A Mg_Si-Mg_Si pair in 4H-SiC (4H polytype, charge -1, spin 3/2, on the hexagonal site of Si and the quasi-cubic site of Si, about C1 symmetry, nucleus: C with 2 Si at 1.80 Å and 2 Mg at 2.07 to 2.09 Å, with the most spin) was studied in hybrid DFT (HSE06), where its smallest-magnitude principal value of the ¹³C hyperfine tensor equals 0.09 MHz, its ¹³C hyperfine tensor eigenvalue with the second-largest absolute value equals -3.63 MHz, its A(¹³C) principal value (largest in magnitude) equals 51.6 MHz and its core contribution to A_iso(¹³C) equals -23.1 MHz.